Calculated properties

gas-phase electron-impact dissociative ionization HfOCl2 + e⁻ → Cl⁺ + HfOCl + 2e⁻
functional: r2SCAN-D4//ωB97X-D3(BJ)
remark: not checked against measurements
thermochemical reaction threshold ΔE(0 K): 17.99 eV

Dy:Hf0.5Zr0.5O2 in the antipolar Pbca phase, 12.5 cation% Dy, with compensating V_O on 3.12% of O sites, zero pressure, one Hf14Zr14Dy4O62 SQS
functional: r2SCAN+rVV10
remark: not checked against measurements
shortest cell edge in the pseudocubic setting: 5.064 angstrom
pseudocubic lattice parameter bpc, with apc ≤ bpc ≤ cpc: 5.128 angstrom
longest pseudocubic lattice constant: 5.261 angstrom

4L WS2 (AbA/BcB/AbA/BcB), stacking read from the bottom up, capitals denote anions, electrostatically doped in a symmetric double-gate geometry, carrier temperature 300 K, ions clamped
functional: DFT (LDA)
remark: not checked against measurements
fraction of free carriers localised on layer 3 from the bottom at a hole concentration of 1×10¹³ cm⁻²: 0.35
fraction of free carriers localised on layer 4 from the bottom at a hole concentration of 1×10¹³ cm⁻²: 0.11
fraction of free carriers localised on layer 1 from the bottom at a hole concentration of 0.3×10¹³ cm⁻²: 0.11
fraction of free carriers localised on layer 2 from the bottom at a hole concentration of 0.3×10¹³ cm⁻²: 0.43
fraction of free carriers localised on layer 3 from the bottom at a hole concentration of 0.3×10¹³ cm⁻²: 0.36
fraction of free carriers localised on layer 4 from the bottom at a hole concentration of 0.3×10¹³ cm⁻²: 0.10

formation of H2O and GeH2(OOH)(SiH3) from H2O2 and GeH2(OH)(SiH3) in aqueous solution, in pure water, 1 M undissociated molecules, continuum solvation only
functional: DLPNO-CCSD(T)/CBS//B3LYP-D4 plus ωB97M-V/SMD solvation
remark: checked against only a few measurements
Gibbs free energy of reaction at 25 °C: 3.7 kJ/mol

MoBr3 on a tetragonal MoSi2(110) surface terminated by both Mo and Si atoms
functional: RPBE//rev-vdW-DF2
remark: the same calculation in rev-vdW-DF2 missed its lab check on binding energies
ΔG of adsorption at 200 °C and a pressure of 10 Pa, harmonic adsorbate model: -1.89 eV
ΔG of adsorption at 300 °C and a pressure of 10 Pa, harmonic adsorbate model: -1.59 eV
ΔG of adsorption at 400 °C and a pressure of 10 Pa, harmonic adsorbate model: -1.30 eV

nitrogen incorporated in place of oxygen in an amorphous oxide of In, Ga and Zn in the atomic ratio 3:2:1, O site, first shell in the undefected cell: 2 Ga at 1.98, 2.11 Å + 2 In at 2.12, 2.19 Å
functional: HISS
remark: a learned potential made the glass; not checked against measurements, and a related check on crystals missed; a single hole may be bound too weakly; one site in one model
effective U parameter (correlation energy): 0.30 eV

pristine Ta(110), C atom (in CO; bonded to O, and to 3 Ta of the surface) of the adsorbed product of the step Ru(dmbd)(CO)3 → Ru(dmbd)(CO)2* + CO* (dmbd = 2,3-dimethylbutadiene), surface coverage 0.81 nm⁻²
functional: r2SCAN+rVV10
remark: the product may have lower forms
C-O bond distance: 1.36 angstrom
shortest adsorbate–surface C–Ta distance: 2.04 angstrom
maximum bond length r_max(C–Ta_surf): 2.26 angstrom
height above the topmost non-hydrogen atom of the adsorbate-free surface: 1.3 angstrom

tetragonal perovskite barium titanium oxide, cobalt on the barium site
functional: DFT-r2SCAN
remark: the perfect host is probably unstable at 0 K
number of unpaired spins in charge state +2: 3
number of unpaired spins in charge state +1: 2
number of unpaired spins in charge state 0: 3
Co site-projected magnetic moment inside the PAW augmentation sphere, defect charge +2: 2.18 μ_B
Co site-projected magnetic moment inside the PAW augmentation sphere, defect charge +1: 1.77 μ_B
Co site-projected magnetic moment inside the PAW augmentation sphere, defect charge 0: 2.61 μ_B

bond-breaking step that turns adsorbed AlHCl into adsorbed AlH plus chlorine adatom on Al/Co-terminated CoAl(110)
functional: rev-vdW-DF2
d(Al–Cl) at the transition state for the bond being cleaved: 2.57 angstrom
abs(ν_imag) at the TS, rigid slab: 71 1/cm
transition-state net Bader charge of the adsorbate: 0.29 e
zero-point vibrational energy correction to the forward reaction barrier: -0.01 eV

1,2,4-triazole adsorbed on bare β-Mo2N(001), undissociated, 0.69 molecules/nm²
functional: vdW-DF2
remark: the same calculation in r2SCAN+rVV10 missed its lab check; the surface is metastable, as it has a lower form
adsorption energy (negative if bound): -1.34 eV

Mg-Ti co-doped h-BN-like GaN (8.33% Mg, 8.33% Ti of cation sites), constrained to be planar, zero pressure, one Ga40Mg4Ti4N48 SQS
functional: r2SCAN+rVV10
volume per cation: 22.22 Å³
c/a lattice parameter ratio: 1.379

gaseous IrCp(py), name: (cyclopentadienyl)(pyridine)iridium
functional: ωB97M-V without VV10//ωB97X-D3(BJ)
remark: not checked against measurements
static electronic polarizability (αxx + αyy + αzz)/3: 21.3 Å³